{"compound": "Ag2I6Te", "space_group": "P-31m, No. 162", "system": "freestanding sheet, 1 layer", "method": "HSE06+D3", "CBM depth below vacuum [eV]": 4.1}
{"compound": "LiMgPtSb", "space_group": "F-43m, No. 216", "method": "PBEsol", "E_form [eV/atom]": -0.6}
{"compound": "Hf3Zr9O4", "space_group": "R32", "system": "P substituting for O (next to 3 Hf and 3 Zr), 1 in 8", "method": "PBEsol", "density of states within about 0.4 eV of the Fermi energy [states/eV per atom]": 0.618}
{"compound": "MnFe2Ni2", "space_group": "R-3m", "system": "(0001) surface, 12.0 Å film", "method": "BEEF-vdW", "workfunction [eV]": 4.8}